Simulation summary

Task: estimate the PBE+D3(BJ) result for selenium monosulfide in P2, no. 3 (remark: doubtful: the cell and its end members may not have kept one structure).
Answer: mixing energy relative to Se and S in the P3121 structure 42.69 meV per atom

Task: estimate the PBE+D3(BJ) result for the (11-20) surface plane of Cl2KRb in R-3m, no. 166 (4.5 Å thick film).
Answer: electron affinity 1.41 eV

Task: estimate the MS2 result for Ta5Nb3C2N2 in Pm (remark: doubtful: it includes the strain energy of another functional's geometry).
Answer: ΔE_mix vs. P21/m Nb4CN and P21/m Ta4CN -5.937 meV per atom

Q: What does GGA-PBEsol give for monoclinic Cr3Te4?
A: The V/N is 23.0 Å³ per atom.

Task: estimate the r²SCAN result for an isolated sheet of Ba3F4I4Sr (remark: doubtful).
Answer: IP 7.14 eV

Task: estimate the GGA-PBE result for Ti substituting for Zr in HfZrSi2S2 in P4mm (1 in 4).
Answer: ΔE_sub 0.92 eV

Task: estimate the r²SCAN result for the (010) surface plane of HfN3Zr2 in Immm, no. 71 (6.8 Å thick film).
Answer: surface energy per unit area 1.60 J/m^2

Q: What does GGA-PBE give for a neutral In vacancy in In2MnFeO6 in P-6m2 (30-atom cell)?
A: The mean outward relaxation of the nearest neighbours around the defect is 0.304 Å and the maximum atomic displacement in the host lattice is 0.381 Å.

Q: What does PET-OMAD-S (machine-learned potential) give for HfTiB4 in Immm?
A: The V/N is 9.1 Å³ per atom.

Q: What does LDA give for 1T-hafnium disulfide in P-3m1, no. 164?
A: The mh* (harmonic average over directions) is 0.622 mₑ.

Q: What does GGA-PBEsol give for the (010) surface plane of Cl6K5Rb in C2/m, no. 12 (6.7 Å thick film)?
A: The electron affinity is 1.54 eV.

Q: What does PET-MAD-S 1.6 (machine-learned potential) give for HfGeSi4N8 in P1?
A: The bulk modulus K is 209 GPa.

Q: What does r²SCAN give for Sr2ZrTiO6 in Fm-3m (remark: doubtful: the cell and its end members may not have kept one structure)?
A: The ΔE_mix vs. Pm-3m SrTiO3 and Pm-3m SrZrO3 is 0.567 meV per atom.

Q: What does GGA-PBEsol give for an isolated sheet of 3R-tungsten disulfide (number of layers: 3)?
A: The mh* (harmonic average over directions) is 0.794 mₑ.

Q: What does GGA-PBEsol give for the (100) surface plane of LaRhSi3 in I4mm, no. 107 (12.7 Å thick film)?
A: The electron work function is 3.95 eV.

Q: What does GGA-PBE give for the (110) surface plane of CaSr in P4/mmm, no. 123 (11.5 Å thick film)?
A: The electron work function is 2.53 eV.

Task: estimate the SCAN result for Zr3N2 in R-3c.
Answer: DOS within ~0.4 eV of EF 0.434 states/eV per atom

Task: estimate the GGA-PBEsol result for a neutral Sn-on-Au antisite in AuSn2 in Pbca (24-atom cell).
Answer: DOS within ~0.4 eV of EF 0.377 states/eV per atom

Task: estimate the revPBE result for a slab cut parallel to the (111) plane of silver oxide (~8 Å thick).
Answer: IP 5.22 eV

Q: What does GGA-PBE give for the (010) surface plane of CN3Nb2V2 in Cm, no. 8 (6.1 Å thick film)?
A: The DOS within ~0.2 eV of EF is 0.567 states/eV per atom.

Q: What does r²SCAN give for O4TaW in Cmmm, no. 65?
A: The DOS within ~0.4 eV of EF is 0.408 states/eV per atom.

Q: What does LDA give for an isolated sheet of Sb2Se2Te in R3m, no. 160 (1 ML) (remark: doubtful: it includes the strain energy of another functional's geometry)?
A: The formation energy from the elements is -0.15 eV/atom.

Q: What does GGA-PBEsol give for a tin dopant on an antimony site in AlAs2In2Sb in P3m1, no. 156 (1 in every 4, with -1.6% equibiaxial strain parallel to (0001) in the ordered crystal's frame) (remark: doubtful: the moment doesn't fit the electron count, so bands are partly filled on this k-mesh)?
A: The computed ε(lowest unoccupied) − ε(highest occupied) is 0.000 eV.

Q: What does GGA-PBE give for Cd2SSe in P3m1, no. 156?
A: The unit-cell parameter a is 4.291 Å and the lattice parameter c is 7.005 Å.